compound, space group, case, theory, substitutional energy [eV]
Y5Ru2Ga, Fmmm, "Al-for-Ga substitution, 1 of 4 replaced", PBEsol, 0.6